Simulation summary

[HSE06] alpha-Al2O3 [R-3c], F on O's site next to F on O's site, charge -1, spin 1/2, about C1 symmetry, nucleus: Al with 5 O at 1.84 to 2.06 Å, 2.61 Å from the atom with the most spin (remark: this charge is never the stable one; the isotropic part lacks core polarization): isotropic ²⁷Al hyperfine coupling a = 552 MHz, axial ²⁷Al hyperfine coupling b (A∥ = a + 2b) = 21.9 MHz
[PBEsol on HSE06 geometries] AlN, sulfur–vacancy defect pair (S_N–V_Al), charge -1, spin 1/2, about C1 symmetry, nucleus: Al with 4 N at 1.87 to 1.90 Å, 1.87 Å from the atom with the most spin (remark: the isotropic part lacks core polarization): isotropic ²⁷Al hyperfine coupling a = -23.4 MHz, axial ²⁷Al hyperfine coupling b (A∥ = a + 2b) = 0.96 MHz